Computed values

## [Ti(C2H5O7P2)(OH)(H2O)3]− in water, octahedral, doublet, ligand bound by 2 phosphoryl O, protonated at alcohol O and phosphoryl O; ligand, in any protonation state: 1-hydroxyethane-1,1-diphosphonate
ωB97M-V/SMD//B3LYP-D4 with no outer waters results
IAO-derived charge on the titanium atom: 1.35 e
q(1-hydroxyethane-1,1-diphosphonate), IAO: -2.24 e
hydroxide ligand IAO charge: -0.45 e
average IAO charge per water ligand: 0.11 e
IAO partial charge of the most positively charged hydrogen atom: 0.433 e
atomic spin population of titanium: 0.98